Zn5Zr (Cmmm) / HSE06 / lowest Γ-point phonon frequency excluding acoustic modes (imaginary reported as negative) 88.71 1/cm
MoV2 (Fmmm) / PBEsol / calculated bandgap energy 0.00 eV
Au3RbTe2 (P-3m1) / PBEsol / compression modulus 14 GPa
Ti3C2Ge MAX phase, under biaxial strain of +1.6% in the (0001) plane / r²SCAN / D(E) averaged from about 0.4 eV below to about 0.4 eV above EF 0.320 states/eV per atom / energy difference ΔE with respect to the unstrained lattice 7.973 meV atom⁻¹ / avg. in-plane stress (+ = tension) 6.391 GPa
AlCuNiPd (I-4m2) / MACE-MPA-0 (machine-learned potential) / lowest Γ-point phonon frequency excluding acoustic modes (imaginary reported as negative) 125.7 1/cm
BaS2 (Immm), under biaxial strain of +2.4% in the (010) plane / r²SCAN / lowest Γ-point phonon frequency excluding acoustic modes (imaginary reported as negative) 98.30 1/cm
Zr2VC3 (I4/mmm) / r²SCAN / product of resistivity and electron mean free path along the c direction 12.31 10⁻¹⁶ Ω m²
Sn2Ca4TeSe5 (C2/m) / r²SCAN / heat of formation -1.58 eV/atom